DFT results

Formula & Space group & Functional & Result \\
\hline
Nb$_{3}$Ru$_{4}$Ga & R$\bar{3}$m & r2SCAN & mean Bader effective charge Q$_{B}$ of Nb 1.20 e; mean Bader effective charge Q$_{B}$ of Ru -0.97 e; mean Bader effective charge Q$_{B}$ of Ga 0.31 e \\
BaPdGe$_{2}$ & Cmcm & r2SCAN & mean Bader effective charge Q$_{B}$ of Ba 1.26 e; mean Bader effective charge Q$_{B}$ of Pd -0.69 e; mean Bader effective charge Q$_{B}$ of Ge -0.29 e \\
LiSr$_{2}$IO$_{6}$ & C2/m & r2SCAN & mean Bader effective charge Q$_{B}$ of Li 0.92 e; mean Bader effective charge Q$_{B}$ of Sr 1.65 e; mean Bader effective charge Q$_{B}$ of I 3.64 e; mean Bader effective charge Q$_{B}$ of O -1.31 e \\
Cu$_{8}$Zn$_{2}$Ga & Immm & r2SCAN & mean Bader effective charge Q$_{B}$ of Cu -0.09 e; mean Bader effective charge Q$_{B}$ of Zn 0.26 e; mean Bader effective charge Q$_{B}$ of Ga 0.24 e \\
Ca$_{3}$InGa & Cmcm & r2SCAN & mean Bader effective charge Q$_{B}$ of Ca 1.23 e; mean Bader effective charge Q$_{B}$ of In -1.89 e; mean Bader effective charge Q$_{B}$ of Ga -1.79 e \\
Na$_{3}$N (sodium nitride) & Pnma & r2SCAN & mean Bader effective charge Q$_{B}$ of Na 0.72 e; mean Bader effective charge Q$_{B}$ of N -2.17 e \\
Ba$_{2}$Mg$_{4}$InSi$_{3}$ & P$\bar{4}$m2 & r2SCAN & mean Bader effective charge Q$_{B}$ of Ba 1.18 e; mean Bader effective charge Q$_{B}$ of Mg 1.47 e; mean Bader effective charge Q$_{B}$ of In -1.19 e; mean Bader effective charge Q$_{B}$ of Si -2.35 e \\
La$_{3}$Mg$_{4}$Si$_{4}$ & Immm & r2SCAN & mean Bader effective charge Q$_{B}$ of La 1.29 e; mean Bader effective charge Q$_{B}$ of Mg 1.35 e; mean Bader effective charge Q$_{B}$ of Si -2.32 e \\
Li$_{8}$CoO$_{6}$ & P6$_{3}$cm & r2SCAN+U & mean Bader effective charge Q$_{B}$ of Li 0.88 e; mean Bader effective charge Q$_{B}$ of Co 1.70 e; mean Bader effective charge Q$_{B}$ of O -1.46 e \\
CaTi$_{2}$O$_{5}$ & Pbam & r2SCAN & mean Bader effective charge Q$_{B}$ of Ca 1.64 e; mean Bader effective charge Q$_{B}$ of Ti 2.32 e; mean Bader effective charge Q$_{B}$ of O -1.25 e \\
Nb$_{3}$In & Cmcm & r2SCAN & mean Bader effective charge Q$_{B}$ of Nb 0.25 e; mean Bader effective charge Q$_{B}$ of In -0.75 e \\
K$_{3}$TiCl$_{6}$ & P2$_{1}$/c & r2SCAN+U+rVV10 & mean Bader effective charge Q$_{B}$ of K 0.87 e; mean Bader effective charge Q$_{B}$ of Ti 1.93 e; mean Bader effective charge Q$_{B}$ of Cl -0.76 e \\
Y$_{2}$CoPt$_{3}$Al$_{4}$ & P$\bar{4}$m2 & r2SCAN & mean Bader effective charge Q$_{B}$ of Y 1.81 e; mean Bader effective charge Q$_{B}$ of Co -1.18 e; mean Bader effective charge Q$_{B}$ of Pt -3.23 e; mean Bader effective charge Q$_{B}$ of Al 1.81 e \\
GeSi$_{3}$ & P$\bar{4}$m2 & r2SCAN & mean Bader effective charge Q$_{B}$ of Ge -0.38 e; mean Bader effective charge Q$_{B}$ of Si 0.13 e \\
Bi$_{2}$ScGaO$_{6}$ & P2$_{1}$/c & r2SCAN & mean Bader effective charge Q$_{B}$ of Bi 1.94 e; mean Bader effective charge Q$_{B}$ of Sc 2.08 e; mean Bader effective charge Q$_{B}$ of Ga 2.00 e; mean Bader effective charge Q$_{B}$ of O -1.33 e \\
Ti$_{2}$Co$_{3}$Ni & R$\bar{3}$m & r2SCAN & mean Bader effective charge Q$_{B}$ of Ti 1.34 e; mean Bader effective charge Q$_{B}$ of Co -0.61 e; mean Bader effective charge Q$_{B}$ of Ni -0.83 e \\
Cr$_{3}$O$_{8}$ & C2/m & r2SCAN+U+rVV10 & mean Bader effective charge Q$_{B}$ of Cr 2.20 e; mean Bader effective charge Q$_{B}$ of O -0.83 e \\
K$_{2}$Mo$_{3}$O$_{10}$ (potassium trimolybdate) & C2/c & r2SCAN & mean Bader effective charge Q$_{B}$ of K 0.90 e; mean Bader effective charge Q$_{B}$ of Mo 2.75 e; mean Bader effective charge Q$_{B}$ of O -1.01 e \\
V$_{4}$InC$_{2}$S & P$\bar{6}$m2 & r2SCAN & mean Bader effective charge Q$_{B}$ of V 1.32 e; mean Bader effective charge Q$_{B}$ of In -0.50 e; mean Bader effective charge Q$_{B}$ of C -1.81 e; mean Bader effective charge Q$_{B}$ of S -1.16 e \\
WO$_{3}$ (tungsten trioxide) & P2$_{1}$2$_{1}$2$_{1}$ & r2SCAN & mean Bader effective charge Q$_{B}$ of W 3.18 e; mean Bader effective charge Q$_{B}$ of O -1.06 e \\
Cs$_{3}$LiCe$_{2}$Te$_{6}$ & C2/m & r2SCAN+rVV10 & mean Bader effective charge Q$_{B}$ of Cs 0.75 e; mean Bader effective charge Q$_{B}$ of Li 0.91 e; mean Bader effective charge Q$_{B}$ of Ce 1.71 e; mean Bader effective charge Q$_{B}$ of Te -1.10 e \\
BaSrMn$_{2}$O$_{5}$ & P4/mmm & r2SCAN+U & mean Bader effective charge Q$_{B}$ of Ba 1.56 e; mean Bader effective charge Q$_{B}$ of Sr 1.58 e; mean Bader effective charge Q$_{B}$ of Mn 1.73 e; mean Bader effective charge Q$_{B}$ of O -1.32 e \\
Mo$_{2}$Fe$_{3}$Co & P6$_{3}$/mmc & r2SCAN & mean Bader effective charge Q$_{B}$ of Mo 0.35 e; mean Bader effective charge Q$_{B}$ of Fe -0.09 e; mean Bader effective charge Q$_{B}$ of Co -0.43 e \\
Fe$_{2}$Pd$_{6}$Ge & Fmmm & r2SCAN & mean Bader effective charge Q$_{B}$ of Fe 0.81 e; mean Bader effective charge Q$_{B}$ of Pd -0.35 e; mean Bader effective charge Q$_{B}$ of Ge 0.46 e \\